formula & space group & system & method & remark & electron affinity [eV] & experiment \\
\hline
BrF$_{2}$GeTl & P2$_{1}$/m & nanosheet, 2 ML & rVV10 & doubtful: the cell may not be fully relaxed & 3.36 & - \\
K2CdSnS4 & C2 & (100) surface, 17.7 Å film & r²SCAN+D3(BJ) & - & 3.78 & - \\
AgIn$_{2}$NaTe$_{4}$ & I$\bar{4}$2m & (100) slab, 6.4 Å thick layer & r2SCAN & - & 3.96 & - \\
AgBr$_{3}$Mn & C2/m & (110) slab, 11.5 Å thick layer & HISS & - & 3.61 & - \\
Ba$_{2}$HgPSb & P2$_{1}$/m & (100) slab, 7.6 Å thick layer & TASK & - & 1.53 & - \\
CuSbS2 & C2/c & (001) surface, 10.6 Å film & HSE06 & doubtful & 4.62 & CuSbS2 (phase not stated): electron affinity = 3.43 eV (measured ionisation energy minus 300 K indirect gap, XPS and optical absorption) \\
PbPo$_{2}$Sn & R$\bar{3}$m & (11$\bar{2}$0) slab, 9.2 Å thick layer & optB88-vdW & - & 3.97 & - \\
KLiS & P6$_{3}$/mmc & (11$\bar{2}$0) slab, 8.3 Å thick layer & BEEF-vdW & - & 2.29 & - \\
ordered In$_{0.75}$Ga$_{0.25}$Se$_{0.5}$S$_{0.5}$ & Pm & nanosheet, 1L & rev-vdW-DF2 & doubtful & 4.83 & - \\
CdHg$_{2}$Se$_{2}$Te & Cmc2$_{1}$ & (100) slab, 19.8 Å thick layer & PBEsol & - & 4.88 & - \\
K3Cl2I & P-3m1 & (11-20) surface, 6.9 Å film & r²SCAN+D3(BJ) & - & 1.19 & - \\
CuIn$_{2}$PSe$_{2}$ & I$\bar{4}$m2 & (100) slab, 4.1 Å thick layer & HSE12 & - & 3.88 & - \\
InAlBP3 & Pmn21 & (100) surface, 11.1 Å film & HISS & - & 4.00 & - \\
LaSeTeTl & R3m & (11$\bar{2}$0) slab, 6.7 Å thick layer & PBEsol & - & 3.29 & - \\
S$_{4}$VZr & Pc & (010) slab, 18.1 Å thick layer & r2SCAN & - & 5.41 & - \\
AlB$_{2}$N$_{2}$P & I$\bar{4}$m2 & (100) slab, 7.4 Å thick layer & HSE06 & - & 3.89 & - \\
Co4InO8 & F-43m & (001) surface, 4.1 Å film & HSE06 & doubtful: differences from other cells or methods may come from unequal k-meshes, smearings or other settings & 5.51 & - \\
PSi & R$\bar{3}$m & nanosheet, 2 ML & HISS & - & 3.96 & - \\
Hf$_{2}$PtSe$_{4}$Te$_{2}$ & - & nanosheet & PBEsol & doubtful & 4.52 & - \\
Fe$_{2}$Nb$_{2}$O$_{7}$ & C2/m & (010) slab, 8.1 Å thick layer & HSEsol & doubtful: this k-mesh is coarse for a metal & 3.40 & - \\
Ga$_{3}$In$_{3}$S$_{2}$Te$_{4}$ & Cm & nanosheet, 2 ML & LDA & - & 4.19 & - \\
CdPbAsP & Cc & (010) surface, 12.9 Å film & WC & - & 4.59 & - \\
zircon-type HoO$_{4}$V & - & (110) slab, 5.0 Å thick layer & PBEsol & - & 5.91 & - \\
Sr5Se4Te & I4/m & (100) surface, 19.9 Å film & HSE12s+SOC & - & 2.21 & - \\
NaSe$_{2}$Sm & R$\bar{3}$m & (11$\bar{2}$0) slab, 4.2 Å thick layer & r2SCAN & - & 4.76 & - \\
BK$_{3}$P$_{2}$ & C2/c & (110) slab, 6.2 Å thick layer & r2SCAN & - & 1.24 & - \\
ordered CuIn$_{0.5}$Ga$_{0.5}$SeTe & C2 & (100) slab, 8.8 Å thick layer & HSE06 & - & 3.50 & - \\
GaTaO4 & Pna21 & (010) surface, 9.3 Å film & HSE06 & - & 4.24 & - \\
HfMgPt$_{2}$Sb$_{2}$ & I$\bar{4}$2d & (110) slab, 4.5 Å thick layer & HISS & - & 3.73 & - \\
AsFrK$_{2}$ & Fm$\bar{3}$m & (110) slab, 8.8 Å thick layer & mBEEF & - & 2.49 & - \\
IrPTe & P213 & (001) surface, 15.1 Å film & r2SCAN & - & 4.58 & - \\
BaVS3 & C2221 & (110) surface, 17.2 Å film & HSE06 & - & 2.90 & - \\